boron diffusion along the Σ5 (310)[001] symmetric tilt grain boundary in fcc iridium
functional: RPBE
remark: the same calculation in r2SCAN missed its lab check
interstitial B migration energy along [001]: 1.02 eV
interstitial B migration energy along [13̄0]: 0.95 eV

B diffusion along the Σ13 (31-40)[0001] symmetric tilt grain boundary in hcp Ru
functional: PBEsol
remark: the same calculation in r2SCAN missed its lab check
interstitial B migration energy along [0001]: 1.26 eV
interstitial B migration energy along [57̄20]: 2.58 eV

B diffusion along the Σ3 (110) twist grain boundary in bcc W
functional: PBEsol
remark: the same calculation in r2SCAN missed its lab check
interstitial B migration energy along [11̄2]: 1.95 eV
interstitial B migration energy along [11̄1̄]: 2.50 eV

B hopping along the coincidence-site interface of Cu(111) with Si-terminated cubic 3C-SiC(111), 13:9 heterointerface supercell, azimuthal angle 13.9°, misfit strain of -1.4% and -1.4% accommodated in SiC
functional: r2SCAN
remark: this method missed its lab check; an idealized interface
interstitial B migration energy along [1̄01]: 1.40 eV
interstitial B migration energy along [12̄1]: 1.40 eV

B diffusion along the coincidence interface of Ru(0001) with β-Si3N4(0001), matched at 25:3 surface cells, rotated by 30°, Si3N4 strained by 2.6% and 2.6%
functional: RPBE
remark: the same calculation in r2SCAN missed its lab check; an idealized interface
interstitial B migration energy along [21̄1̄0]: 1.82 eV
interstitial B migration energy along [011̄0]: 1.82 eV